Relaxed structures from a DFT study of Cl substituting for Si at the coincidence interface of B20 CoSi(001) with TiN(001)

They can include metastable forms and reference structures, such as a clean host or a free molecule. Learned potentials proposed many of the starting structures, and made any amorphous part.

A periodic cell (ClCo48N36Si47Ti36), relaxed in r2SCAN with the first 34 atoms held:
168
Lattice="8.7644 0 0 0 8.7644 0 0.3739 -0.2169 22.9423" pbc="T T T"
N 5.925 0.057 19.01
N 5.936 2.935 19.006
N 8.79 2.94 19.036
N 2.962 5.871 19.044
Ti 4.413 7.338 19.049
N 2.968 0.06 19.062
N 8.785 0.053 19.064
N 2.959 2.928 19.065
Ti 4.426 4.424 19.058
Ti 1.547 7.343 19.135
Ti 1.506 1.495 19.152
Ti 1.539 4.403 19.208
Ti 7.34 4.397 19.209
N 8.827 5.878 19.2
Ti 7.326 7.345 19.234
Ti 4.462 1.491 19.299
N 5.85 5.879 19.279
Ti 7.349 1.504 19.689
Co 0.425 5.918 21.166
Co 5.097 5.923 21.295
Si 8.553 8.206 21.546
Co 5.052 1.561 21.612
Si 8.507 3.62 21.563
Si 4.158 3.701 21.565
Si 4.182 8.142 21.558
Co 0.649 1.554 21.657
Si 2.824 1.479 22.137
Si 2.768 5.881 22.097
Si 7.205 1.49 22.332
Co 1.906 3.776 22.336
Si 7.161 5.866 22.259
Co 1.953 8.06 22.337
Co 6.333 3.729 22.407
Co 6.362 8.09 22.392
Co 3.727 3.021 0.723
Si 0.226 5.263 0.702
Si 4.603 5.264 0.69
Co 3.748 7.363 0.668
Co 8.149 7.366 0.666
Si 0.27 0.85 0.772
Si 4.623 0.849 0.767
Co 8.134 3.042 0.77
Si 1.598 3.06 1.526
Si 1.616 7.425 1.512
Si 5.997 7.436 1.539
Co 2.485 0.817 1.597
Co 6.876 0.818 1.611
Si 5.976 3.067 1.562
Co 2.475 5.208 1.565
Co 6.859 5.216 1.594
Co 4.657 6.128 2.849
Co 0.283 1.746 2.883
Co 4.665 1.744 2.876
Si 3.788 3.9 2.912
Si 8.177 3.905 2.934
Co 0.28 6.132 2.856
Si 3.796 8.266 2.905
Si 8.184 8.266 2.909
Si 2.426 1.709 3.719
Si 6.808 1.708 3.738
Si 2.424 6.09 3.705
Si 6.799 6.093 3.719
Co 1.554 3.95 3.766
Co 5.928 3.952 3.775
Co 1.557 8.326 3.757
Co 5.936 8.328 3.769
Co 3.74 3.037 5.043
Co 3.748 7.419 5.041
Co 8.111 7.424 5.035
Si 0.226 0.887 5.092
Si 4.618 0.894 5.095
Co 8.114 3.042 5.056
Si 0.226 5.278 5.081
Si 4.612 5.282 5.094
Co 2.472 0.851 5.933
Si 1.596 3.093 5.893
Si 5.986 3.099 5.911
Co 2.469 5.248 5.93
Co 6.844 5.251 5.941
Si 1.608 7.476 5.888
Si 5.984 7.478 5.918
Co 6.852 0.848 5.967
Co 0.275 1.772 7.202
Co 4.673 1.781 7.218
Co 0.278 6.182 7.162
Co 4.665 6.17 7.229
Si 3.777 3.941 7.273
Si 8.186 3.979 7.319
Si 3.805 8.319 7.28
Si 8.177 8.295 7.306
Si 2.424 1.726 8.047
Co 1.56 3.951 8.047
Si 6.798 1.737 8.102
Co 5.912 3.993 8.084
Si 2.368 6.119 8.089
Si 6.821 6.132 8.098
Co 1.55 8.364 8.094
Co 5.953 8.393 8.148
Co 3.715 3.022 9.371
Co 8.098 3.001 9.356
Co 3.787 7.474 9.362
Si 0.232 0.903 9.55
Co 8.178 7.478 9.468
Si 4.559 5.306 9.589
Si 4.645 0.904 9.651
Si 1.521 2.997 10.096
Si 5.872 3.066 10.134
Co 2.454 0.877 10.242
Co 6.671 5.232 10.241
Co 2.437 5.256 10.186
Si 1.732 7.547 10.245
Si 5.979 7.479 10.266
Co 6.871 0.945 10.51
Cl 8.856 5.538 10.497
Ti 8.848 0.002 12.214
Ti 2.964 2.921 12.24
N 7.364 1.42 12.529
Ti 5.892 5.855 12.588
Ti 5.907 -0.052 12.714
Ti 2.972 0.018 12.675
N 4.417 1.483 12.749
Ti 5.902 2.918 12.714
Ti 8.85 2.934 12.728
Ti 2.989 5.831 12.659
N 1.492 7.313 12.747
N 4.409 7.294 12.747
N 1.482 1.47 12.775
N 1.524 4.379 12.81
N 4.424 4.382 12.764
N 7.368 4.381 12.798
N 7.403 7.315 12.831
Ti 8.793 5.862 12.875
N 2.972 0.016 14.8
N 5.892 0.02 14.81
Ti 7.381 1.44 14.785
Ti 1.508 1.469 14.813
Ti 4.407 1.491 14.802
N 5.899 2.918 14.812
N 8.811 2.928 14.817
Ti 4.42 4.378 14.85
N 2.963 5.856 14.815
N 5.895 5.851 14.85
N 8.818 0.013 14.859
N 2.967 2.922 14.856
Ti 1.538 4.359 14.853
Ti 7.331 4.397 14.859
N 8.823 5.846 14.922
Ti 1.499 7.345 14.879
Ti 4.448 7.31 14.857
Ti 7.361 7.329 14.869
N 7.358 1.482 16.915
Ti 2.979 0.035 16.973
Ti 8.781 0.034 17.043
Ti 5.918 0.051 16.973
N 1.501 1.481 17.008
N 4.437 1.486 16.998
Ti 2.983 2.941 17.023
Ti 5.905 2.916 16.978
Ti 8.789 2.931 16.997
N 4.437 4.396 16.99
Ti 2.96 5.853 16.967
Ti 5.898 5.861 17.029
Ti 8.812 5.867 17.017
N 1.503 7.337 17.044
N 4.435 7.328 16.987
N 1.506 4.397 17.058
N 7.353 4.406 17.052
N 7.352 7.325 17.063

A periodic cell (ClCo48N36Si47Ti36), relaxed in r2SCAN with the first 34 atoms held:
168
Lattice="8.7644 0 0 0 8.7644 0 0.3739 -0.2169 22.9423" pbc="T T T"
N 5.925 0.057 19.01
N 5.936 2.935 19.006
N 8.79 2.94 19.036
N 2.962 5.871 19.044
Ti 4.413 7.338 19.049
N 2.968 0.06 19.062
N 8.785 0.053 19.064
N 2.959 2.928 19.065
Ti 4.426 4.424 19.058
Ti 1.547 7.343 19.135
Ti 1.506 1.495 19.152
Ti 1.539 4.403 19.208
Ti 7.34 4.397 19.209
N 8.827 5.878 19.2
Ti 7.326 7.345 19.234
Ti 4.462 1.491 19.299
N 5.85 5.879 19.279
Ti 7.349 1.504 19.689
Co 0.425 5.918 21.166
Co 5.097 5.923 21.295
Si 8.553 8.206 21.546
Co 5.052 1.561 21.612
Si 8.507 3.62 21.563
Si 4.158 3.701 21.565
Si 4.182 8.142 21.558
Co 0.649 1.554 21.657
Si 2.824 1.479 22.137
Si 2.768 5.881 22.097
Si 7.205 1.49 22.332
Co 1.906 3.776 22.336
Si 7.161 5.866 22.259
Co 1.953 8.06 22.337
Co 6.333 3.729 22.407
Co 6.362 8.09 22.392
Co 3.738 3.006 0.734
Si 0.235 5.248 0.718
Si 4.611 5.248 0.706
Co 3.76 7.348 0.674
Co 8.159 7.351 0.672
Si 0.279 0.837 0.779
Si 4.631 0.837 0.776
Co 8.143 3.026 0.779
Si 1.609 3.037 1.532
Si 1.627 7.402 1.52
Si 6.008 7.413 1.547
Co 2.498 0.79 1.616
Co 6.887 0.792 1.626
Si 5.985 3.043 1.572
Co 2.488 5.185 1.584
Co 6.869 5.193 1.611
Co 0.302 1.711 2.905
Co 4.683 1.71 2.906
Si 3.807 3.865 2.936
Si 8.193 3.875 2.946
Co 0.298 6.103 2.882
Co 4.681 6.095 2.879
Si 3.816 8.232 2.928
Si 8.2 8.23 2.928
Si 2.449 1.669 3.741
Si 2.449 6.053 3.73
Si 6.825 1.662 3.76
Co 1.574 3.923 3.776
Co 5.95 3.905 3.81
Si 6.824 6.048 3.75
Co 1.58 8.276 3.788
Co 5.961 8.28 3.801
Si 0.237 0.829 5.102
Si 4.651 0.844 5.138
Co 3.762 2.985 5.091
Co 8.14 2.991 5.071
Si 0.259 5.236 5.121
Si 4.646 5.218 5.133
Co 3.793 7.354 5.075
Co 8.154 7.367 5.078
Co 2.495 0.76 5.948
Si 1.597 3.075 5.871
Si 1.634 7.393 5.924
Si 6.028 7.402 5.948
Co 6.889 0.772 6.009
Si 6.008 3.035 5.952
Co 2.5 5.195 5.981
Co 6.891 5.188 5.995
Co 0.324 1.68 7.236
Co 4.766 1.7 7.29
Si 3.844 3.888 7.345
Si 8.216 3.859 7.303
Co 0.305 6.102 7.279
Co 4.748 6.066 7.288
Si 3.904 8.162 7.293
Si 8.188 8.202 7.372
Cl 2.371 1.454 8.035
Co 1.574 3.943 8.117
Si 2.47 6.04 8.141
Si 6.862 1.631 8.164
Co 6.004 3.948 8.153
Si 6.875 6.051 8.206
Co 1.561 8.232 8.169
Co 5.999 8.287 8.232
Co 8.186 2.947 9.397
Co 3.822 7.351 9.424
Co 3.807 3.015 9.476
Si 0.278 5.181 9.565
Co 8.2 7.345 9.596
Si 0.233 0.8 9.728
Si 4.673 5.214 9.71
Si 4.712 0.805 9.772
Si 5.941 2.972 10.128
Si 1.571 2.97 10.22
Co 2.488 0.707 10.284
Co 2.463 5.166 10.278
Si 1.676 7.333 10.415
Si 6.051 7.36 10.373
Co 6.932 5.025 10.493
Co 6.911 0.946 10.603
Ti 8.834 5.892 12.177
Ti 2.949 2.963 12.328
Ti 8.814 0.007 12.377
Ti 2.969 0.071 12.564
N 7.329 1.451 12.561
Ti 8.817 2.978 12.635
N 7.353 4.472 12.56
Ti 5.855 -0.023 12.686
Ti 5.872 2.955 12.715
Ti 2.976 5.872 12.65
Ti 5.886 5.924 12.672
N 1.501 7.328 12.697
N 1.468 1.513 12.807
N 4.413 1.511 12.763
N 4.413 4.414 12.775
N 1.454 4.453 12.803
N 4.365 7.341 12.785
N 7.43 7.313 12.841
Ti 7.368 1.472 14.745
N 2.947 0.038 14.803
N 5.895 0.035 14.799
N 8.812 0.038 14.797
Ti 1.499 1.508 14.789
Ti 4.399 1.507 14.809
N 2.949 2.959 14.826
N 5.892 2.956 14.787
N 8.795 2.958 14.776
Ti 1.485 4.413 14.791
Ti 4.402 4.404 14.844
Ti 7.364 4.444 14.828
N 2.95 5.877 14.811
N 5.891 5.877 14.826
Ti 7.379 7.328 14.819
N 8.812 5.875 14.913
Ti 1.483 7.342 14.854
Ti 4.426 7.345 14.851
N 7.356 1.496 16.89
Ti 2.975 0.047 16.98
Ti 8.78 0.042 17.032
Ti 5.911 0.067 16.979
N 1.494 1.492 17
N 4.433 1.499 16.992
Ti 5.908 2.927 16.956
Ti 8.784 2.948 16.988
Ti 2.974 2.953 17.014
N 1.495 4.412 17.049
N 4.432 4.41 16.984
N 7.35 4.418 17.015
Ti 2.944 5.868 16.967
Ti 5.897 5.875 16.98
N 1.495 7.347 17.028
N 4.431 7.342 16.985
N 7.353 7.335 17.049
Ti 8.81 5.874 17.069

A slab (ClCo48N36Si47Ti36, net moment 0.7 μB), relaxed in r2SCAN with the first 34 atoms held:
168
Lattice="8.7644 0 0 0 8.7644 0 0 0 33.68" pbc="T T F"
N 5.925 0.057 12.906
N 0.026 2.94 12.932
N 5.936 2.935 12.901
N 2.962 5.871 12.94
Ti 4.413 7.338 12.945
N 0.021 0.053 12.96
N 2.968 0.06 12.958
Ti 1.506 1.495 13.048
N 2.959 2.928 12.961
Ti 4.426 4.424 12.954
Ti 1.547 7.343 13.03
Ti 1.539 4.403 13.104
Ti 7.34 4.397 13.105
N 0.063 5.878 13.096
Ti 7.326 7.345 13.13
Ti 4.462 1.491 13.195
N 5.85 5.879 13.174
Ti 7.349 1.504 13.584
Co 0.425 5.918 15.061
Co 5.097 5.923 15.191
Si 8.553 8.206 15.441
Co 5.052 1.561 15.507
Si 8.507 3.62 15.458
Si 4.158 3.701 15.461
Si 4.182 8.142 15.454
Co 0.649 1.554 15.553
Si 2.824 1.479 16.033
Si 2.768 5.881 15.992
Si 7.205 1.49 16.228
Co 1.906 3.776 16.232
Si 7.161 5.866 16.155
Co 1.953 8.06 16.233
Co 6.333 3.729 16.303
Co 6.362 8.09 16.288
N 1.508 1.493 6.531
N 4.428 1.493 6.511
N 7.352 1.493 6.497
N 1.509 4.418 6.54
N 4.427 4.417 6.543
N 7.351 4.42 6.538
N 1.509 7.333 6.548
N 4.427 7.335 6.54
N 7.352 7.332 6.538
Ti 0.047 0.031 6.705
Ti 2.967 0.035 6.708
Ti 5.892 0.029 6.698
Ti 0.048 2.956 6.702
Ti 2.967 2.953 6.707
Ti 5.892 2.957 6.698
Ti 0.043 5.875 6.743
Ti 2.967 5.875 6.726
Ti 5.896 5.876 6.731
N 0.045 0.035 8.723
N 2.968 0.034 8.712
N 5.894 0.036 8.709
Ti 1.502 1.493 8.748
Ti 4.429 1.495 8.713
Ti 7.358 1.494 8.695
N 0.045 2.951 8.72
N 2.968 2.954 8.715
N 5.894 2.95 8.707
Ti 1.5 4.409 8.75
N 2.967 5.874 8.719
N 5.893 5.875 8.748
Ti 7.354 7.338 8.746
Ti 4.434 4.41 8.768
Ti 7.354 4.412 8.751
N 0.047 5.875 8.773
Ti 1.501 7.34 8.771
Ti 4.434 7.34 8.764
N 7.357 1.494 10.832
Ti 2.952 5.87 10.845
Ti 0.014 0.045 10.902
Ti 2.98 0.044 10.86
Ti 5.913 0.063 10.866
N 1.499 1.492 10.894
N 4.435 1.496 10.885
Ti 0.022 2.945 10.894
Ti 2.973 2.946 10.868
Ti 5.915 2.922 10.864
N 1.5 4.407 10.939
N 4.437 4.41 10.883
N 7.351 4.419 10.933
Ti 0.044 5.872 10.917
Ti 5.899 5.878 10.879
N 1.498 7.345 10.931
N 4.436 7.34 10.878
N 7.351 7.332 10.938
Co 4.11 7.136 17.518
Co 8.518 7.139 17.516
Si 0.64 0.621 17.62
Si 4.992 0.62 17.615
Co 4.091 2.793 17.576
Co 8.498 2.812 17.622
Si 0.596 5.03 17.561
Si 4.972 5.03 17.554
Si 1.966 2.823 18.388
Si 6.341 2.828 18.422
Co 2.844 4.965 18.431
Si 1.979 7.188 18.371
Si 6.364 7.198 18.394
Co 2.86 0.565 18.46
Co 7.25 0.572 18.468
Co 7.23 4.972 18.452
Co 0.66 1.499 19.747
Co 5.034 1.497 19.743
Co 0.653 5.885 19.728
Co 5.031 5.881 19.721
Si 4.156 3.649 19.789
Si 8.551 3.657 19.803
Si 4.167 8.018 19.784
Si 8.557 8.018 19.784
Si 7.178 1.45 20.608
Si 2.798 1.45 20.606
Si 2.795 5.834 20.588
Si 7.174 5.834 20.6
Co 1.932 8.072 20.645
Co 6.309 8.069 20.644
Co 1.93 3.696 20.654
Co 6.3 3.695 20.655
Co 4.107 2.769 21.937
Co 8.488 2.774 21.927
Co 4.112 7.152 21.927
Co 8.499 7.157 21.924
Si 0.608 0.629 21.977
Si 4.984 0.628 21.983
Si 0.606 5.016 21.977
Si 4.982 5.011 21.978
Co 7.222 0.577 22.842
Si 1.972 2.83 22.797
Si 6.35 2.82 22.794
Co 2.848 4.976 22.842
Co 7.223 4.962 22.84
Si 1.979 7.214 22.791
Si 6.359 7.198 22.782
Co 2.847 0.591 22.869
Co 0.659 1.505 24.108
Co 5.037 1.518 24.133
Co 0.666 5.899 24.113
Co 5.039 5.896 24.12
Si 4.13 3.647 24.221
Si 8.536 3.641 24.188
Si 4.158 8.04 24.191
Si 8.546 8.033 24.192
Si 7.168 1.437 24.995
Co 1.91 3.686 24.993
Co 6.27 3.667 25.012
Si 2.784 5.822 24.998
Si 7.181 5.815 24.994
Co 6.3 8.038 25.003
Co 1.923 8.071 25.038
Si 2.742 1.506 25.051
Co 8.499 2.701 26.257
Co 4.136 7.128 26.293
Co 8.548 7.104 26.29
Co 4.179 2.73 26.351
Si 0.633 0.59 26.515
Si 5.055 0.565 26.502
Si 0.629 4.936 26.473
Si 5.052 5.021 26.484
Co 7.217 0.518 27.129
Co 2.863 4.888 27.129
Co 7.213 4.913 27.128
Co 2.857 0.555 27.196
Si 6.419 2.726 27.19
Si 2.001 7.125 27.193
Si 6.403 7.124 27.183
Cl 2.985 2.658 28.299

A slab (ClCo48N36Si47Ti36, net moment 0.5 μB), relaxed in r2SCAN with the first 34 atoms held:
168
Lattice="8.7644 0 0 0 8.7644 0 0 0 33.68" pbc="T T F"
N 5.925 0.057 12.906
N 0.026 2.94 12.932
N 5.936 2.935 12.901
N 2.962 5.871 12.94
Ti 4.413 7.338 12.945
N 0.021 0.053 12.96
N 2.968 0.06 12.958
Ti 1.506 1.495 13.048
N 2.959 2.928 12.961
Ti 4.426 4.424 12.954
Ti 1.547 7.343 13.03
Ti 1.539 4.403 13.104
Ti 7.34 4.397 13.105
N 0.063 5.878 13.096
Ti 7.326 7.345 13.13
Ti 4.462 1.491 13.195
N 5.85 5.879 13.174
Ti 7.349 1.504 13.584
Co 0.425 5.918 15.061
Co 5.097 5.923 15.191
Si 8.553 8.206 15.441
Co 5.052 1.561 15.507
Si 8.507 3.62 15.458
Si 4.158 3.701 15.461
Si 4.182 8.142 15.454
Co 0.649 1.554 15.553
Si 2.824 1.479 16.033
Si 2.768 5.881 15.992
Si 7.205 1.49 16.228
Co 1.906 3.776 16.232
Si 7.161 5.866 16.155
Co 1.953 8.06 16.233
Co 6.333 3.729 16.303
Co 6.362 8.09 16.288
Cl 2.962 2.981 4.074
Ti 2.967 2.959 6.409
N 7.353 1.494 6.509
N 7.351 4.423 6.548
N 7.352 7.335 6.548
N 1.503 1.49 6.585
N 4.434 1.488 6.561
N 1.503 4.426 6.59
N 4.433 4.424 6.596
N 1.508 7.337 6.556
N 4.428 7.337 6.551
Ti 0.043 0.03 6.707
Ti 2.966 0.04 6.701
Ti 5.895 0.028 6.702
Ti 0.052 2.959 6.696
Ti 5.887 2.96 6.691
Ti 0.039 5.88 6.746
Ti 2.967 5.873 6.718
Ti 5.899 5.88 6.733
N 0.05 0.042 8.72
N 2.968 0.034 8.706
N 5.889 0.042 8.708
Ti 1.523 1.516 8.743
Ti 4.411 1.515 8.71
Ti 7.356 1.493 8.696
N 0.044 2.953 8.715
N 2.967 2.954 8.69
N 5.895 2.952 8.703
Ti 1.518 4.394 8.745
N 2.967 5.879 8.713
N 5.888 5.871 8.748
Ti 7.353 7.338 8.747
Ti 4.414 4.392 8.761
Ti 7.355 4.416 8.75
N 0.052 5.872 8.771
Ti 1.497 7.342 8.769
Ti 4.436 7.343 8.763
N 7.357 1.495 10.833
Ti 2.951 5.868 10.842
Ti 0.012 0.044 10.902
Ti 2.98 0.047 10.854
Ti 5.916 0.062 10.864
N 1.5 1.494 10.894
N 4.434 1.498 10.885
Ti 0.025 2.945 10.89
Ti 5.913 2.923 10.862
Ti 2.977 2.951 10.896
N 1.501 4.406 10.94
N 4.436 4.409 10.883
N 7.351 4.419 10.933
Ti 0.044 5.874 10.914
Ti 5.898 5.878 10.881
N 1.499 7.346 10.931
N 4.436 7.34 10.878
N 7.351 7.332 10.94
Co 4.11 7.136 17.518
Co 8.518 7.139 17.516
Si 0.64 0.622 17.62
Si 4.992 0.62 17.615
Co 4.092 2.793 17.576
Co 8.498 2.813 17.622
Si 0.596 5.031 17.561
Si 4.972 5.03 17.554
Si 1.966 2.823 18.388
Si 6.342 2.828 18.422
Co 2.844 4.965 18.431
Si 1.979 7.188 18.371
Si 6.364 7.199 18.394
Co 2.859 0.565 18.461
Co 7.251 0.572 18.468
Co 7.231 4.972 18.452
Co 0.661 1.499 19.748
Co 5.035 1.496 19.743
Co 0.653 5.885 19.729
Co 5.031 5.881 19.72
Si 4.157 3.649 19.787
Si 8.552 3.657 19.804
Si 4.167 8.018 19.783
Si 8.557 8.019 19.786
Si 2.797 1.45 20.605
Si 7.18 1.45 20.608
Si 2.795 5.833 20.584
Si 7.174 5.835 20.6
Co 1.932 8.073 20.648
Co 6.309 8.069 20.645
Co 1.932 3.697 20.659
Co 6.301 3.695 20.654
Co 4.102 2.768 21.936
Co 8.493 2.775 21.929
Co 4.106 7.149 21.928
Co 8.493 7.157 21.926
Si 0.61 0.633 21.983
Si 4.982 0.626 21.978
Si 0.604 5.015 21.978
Si 4.985 5.013 21.974
Co 7.225 0.58 22.846
Si 1.972 2.83 22.809
Si 6.359 2.825 22.79
Co 2.85 4.971 22.844
Co 7.225 4.968 22.844
Si 1.973 7.214 22.789
Si 6.355 7.207 22.789
Co 2.848 0.596 22.872
Co 0.66 1.514 24.122
Co 5.048 1.517 24.106
Co 0.657 5.896 24.114
Co 5.037 5.899 24.113
Si 4.148 3.648 24.203
Si 8.537 3.641 24.205
Si 4.153 8.047 24.197
Si 8.534 8.037 24.19
Si 7.173 1.453 25.006
Co 1.909 3.691 25.038
Co 6.298 3.676 24.995
Si 2.791 5.84 24.974
Si 7.162 5.824 25
Co 1.911 8.059 25.015
Co 6.281 8.062 25.013
Si 2.731 1.504 25.091
Co 8.521 2.712 26.32
Co 4.193 2.755 26.265
Co 4.139 7.126 26.293
Co 8.515 7.119 26.278
Si 0.614 0.552 26.528
Si 5.02 0.622 26.545
Si 0.614 4.982 26.489
Si 5.029 4.967 26.545
Co 7.202 0.531 27.128
Co 2.826 4.896 27.067
Co 7.208 4.922 27.129
Co 2.823 0.505 27.163
Si 6.381 2.741 27.18
Si 1.977 7.103 27.172
Si 6.378 7.127 27.174

A slab (ClCo48N36Si47Ti36, net moment 2.4 μB), relaxed in r2SCAN with the first 34 atoms held:
168
Lattice="8.7644 0 0 0 8.7644 0 0 0 33.68" pbc="T T F"
N 5.925 0.057 12.906
N 0.026 2.94 12.932
N 5.936 2.935 12.901
N 2.962 5.871 12.94
Ti 4.413 7.338 12.945
N 0.021 0.053 12.96
N 2.968 0.06 12.958
Ti 1.506 1.495 13.048
N 2.959 2.928 12.961
Ti 4.426 4.424 12.954
Ti 1.547 7.343 13.03
Ti 1.539 4.403 13.104
Ti 7.34 4.397 13.105
N 0.063 5.878 13.096
Ti 7.326 7.345 13.13
Ti 4.462 1.491 13.195
N 5.85 5.879 13.174
Ti 7.349 1.504 13.584
Co 0.425 5.918 15.061
Co 5.097 5.923 15.191
Si 8.553 8.206 15.441
Co 5.052 1.561 15.507
Si 8.507 3.62 15.458
Si 4.158 3.701 15.461
Si 4.182 8.142 15.454
Co 0.649 1.554 15.553
Si 2.824 1.479 16.033
Si 2.768 5.881 15.992
Si 7.205 1.49 16.228
Co 1.906 3.776 16.232
Si 7.161 5.866 16.155
Co 1.953 8.06 16.233
Co 6.333 3.729 16.303
Co 6.362 8.09 16.288
N 1.508 1.493 6.53
N 4.429 1.494 6.511
N 7.352 1.493 6.497
N 1.51 4.418 6.54
N 4.427 4.417 6.543
N 7.352 4.42 6.538
N 1.509 7.334 6.548
N 4.428 7.335 6.54
N 7.353 7.333 6.538
Ti 0.048 0.031 6.705
Ti 2.967 0.035 6.708
Ti 5.892 0.029 6.698
Ti 0.048 2.956 6.702
Ti 2.967 2.953 6.707
Ti 5.892 2.958 6.698
Ti 0.043 5.875 6.743
Ti 2.968 5.876 6.726
Ti 5.896 5.876 6.731
N 0.045 0.035 8.723
N 2.968 0.034 8.712
N 5.894 0.037 8.709
Ti 1.502 1.494 8.748
Ti 4.429 1.495 8.713
Ti 7.358 1.495 8.695
N 0.045 2.951 8.72
N 2.969 2.954 8.715
N 5.894 2.951 8.708
Ti 1.5 4.409 8.75
N 2.967 5.875 8.719
N 5.893 5.876 8.748
Ti 7.354 7.338 8.746
Ti 4.434 4.41 8.768
Ti 7.354 4.413 8.75
N 0.048 5.876 8.773
Ti 1.501 7.341 8.771
Ti 4.434 7.341 8.764
N 7.357 1.494 10.832
Ti 2.952 5.871 10.845
Ti 0.014 0.045 10.902
Ti 2.98 0.045 10.86
Ti 5.913 0.063 10.866
N 1.499 1.493 10.894
N 4.435 1.496 10.885
Ti 0.023 2.946 10.894
Ti 2.974 2.946 10.868
Ti 5.916 2.922 10.864
N 1.5 4.407 10.939
N 4.438 4.41 10.883
N 7.351 4.419 10.933
Ti 0.044 5.872 10.917
Ti 5.899 5.878 10.879
N 1.498 7.346 10.931
N 4.437 7.34 10.878
N 7.351 7.332 10.938
Co 4.109 7.135 17.518
Co 8.517 7.139 17.516
Si 0.64 0.621 17.62
Si 4.992 0.62 17.615
Co 4.092 2.793 17.576
Co 8.498 2.812 17.622
Si 0.596 5.031 17.561
Si 4.972 5.03 17.554
Si 1.966 2.822 18.387
Si 6.341 2.828 18.422
Co 2.844 4.964 18.432
Si 1.979 7.187 18.372
Si 6.363 7.199 18.395
Co 2.86 0.564 18.459
Co 7.25 0.57 18.467
Co 7.23 4.973 18.452
Co 0.659 1.497 19.746
Co 5.036 1.494 19.745
Co 0.652 5.887 19.73
Co 5.031 5.883 19.721
Si 4.159 3.648 19.787
Si 8.552 3.658 19.801
Si 4.167 8.017 19.786
Si 8.556 8.018 19.785
Si 2.797 1.448 20.602
Si 7.179 1.448 20.607
Si 2.795 5.833 20.588
Si 7.174 5.835 20.599
Co 1.93 8.068 20.648
Co 1.931 3.695 20.651
Co 6.302 3.696 20.657
Co 6.312 8.071 20.655
Co 4.109 2.766 21.935
Co 8.484 2.773 21.922
Co 4.106 7.152 21.931
Co 8.482 7.16 21.933
Si 0.601 0.626 21.976
Si 4.985 0.626 21.989
Si 0.607 5.015 21.972
Si 4.988 5.016 21.977
Si 1.972 2.825 22.788
Si 6.361 2.819 22.799
Co 2.849 4.969 22.845
Co 7.232 4.97 22.839
Si 1.973 7.213 22.8
Si 6.356 7.209 22.807
Co 2.846 0.588 22.857
Co 7.217 0.573 22.862
Co 0.655 1.509 24.085
Co 5.064 1.506 24.13
Co 0.662 5.887 24.098
Co 5.05 5.899 24.116
Si 4.159 3.647 24.185
Si 8.537 3.64 24.188
Si 4.155 8.038 24.204
Si 8.558 8.059 24.231
Si 2.705 1.443 25.039
Co 1.91 3.699 24.993
Co 6.289 3.68 24.992
Si 2.792 5.847 24.988
Si 7.186 5.822 24.986
Co 1.914 8.049 25.006
Co 6.292 8.085 25.048
Si 7.228 1.413 25.084
Co 4.139 2.735 26.274
Co 8.545 2.807 26.295
Co 4.145 7.14 26.303
Co 8.517 7.083 26.282
Si 5.021 4.971 26.539
Si 4.964 0.599 26.576
Si 0.651 4.978 26.598
Co 2.749 0.55 27.114
Si 6.369 2.776 27.132
Co 2.853 4.934 27.091
Co 7.205 4.916 27.115
Si 1.973 7.095 27.11
Si 6.345 7.064 27.128
Co 7.094 0.487 27.245
Si 1.983 2.803 27.167
Cl 7.845 0.576 29.228
